Calculated properties

At the HISS level, WTiC2 (space group P31m) shows a calculated energy gap of 0.00 eV.

According to HSE06, a Vac_Zn⁰ center (12-fold site) in Zn6Pt4La (space group P-6m2, No. 187) (33-atom cell) has a DOS near EF (about ±0.4 eV) of 0.311 states/eV per atom.

According to PBEsol, Mn2Hf3S8 (space group C2/m) has a highest spin magnetic moment among all atomic sites of 3.990 Bohr magnetons.

According to HSE03, paratellurite (tellurium(IV) oxide) has a calculated largest spacing between adjacent energy levels near the Fermi level of 3.941 eV and a calculated ε(lowest unoccupied) − ε(highest occupied) of 3.941 eV. In the lab, it shows an optical gap of 3.75 eV (α).

At the PBEsol level, In4As3PS8Se8 (space group C2, No. 5) shows a conduction-band effective mass of 0.69 mₑ.

At the HSE06 level, a (0 1 0)-oriented surface of YAsSe (space group Pnma, No. 62) (9.6 Å film) (remark: doubtful: it includes the strain energy of another functional's geometry) shows an E_surf of 1.26 J/m^2.

According to PBEsol, a (1 0 0)-oriented surface of AlTiZrSc (space group P4/nmm, No. 129) (10.4 Å film) has a DOS near EF (about ±0.2 eV) of 1.266 states/eV per atom.

According to r²SCANh, a Vac_S⁰ center (site 2 of 3) in ordered HfS0.75SeTe0.25 (space group Pm, No. 6) (24-atom cell) (remark: doubtful: the moment doesn't fit the electron count, so bands are partly filled on this k-mesh) has a calculated largest spacing between adjacent energy levels near the Fermi level of 0.210 eV, a calculated ε(lowest unoccupied) − ε(highest occupied) of 0.000 eV, a total spin magnetic moment of the cell of 1 Bohr magnetons and a highest spin magnetic moment among all atomic sites of 0.179 Bohr magnetons.

According to rev-vdW-DF2, a neutral Au-on-Pd antisite in Pd2AuSn4 (space group R-3m) (28-atom cell) has a DOS near EF (about ±0.4 eV) of 0.355 states/eV per atom.

According to OFR2, Pt substituting for Ag in La6AgGa (space group C2/m) (1 in 4) (remark: doubtful: it includes the strain energy of another functional's geometry) has an energy of substitution of -1.66 eV.

According to HSE06, Sn4Co (space group Ccce, No. 68) (remark: doubtful: it includes the strain energy of another functional's geometry) has a ΔHf of 0.10 eV/atom.

At the r2SCAN level, the (001) surface of Ti2NbSi6 (space group C222) (19.7 Å film) shows a mean nearest-neighbour distance of 2.562 Å, a slab thickness d between the centres of the outermost atoms of 17.57 Å and a separation of the closest pair of atoms of 2.518 Å.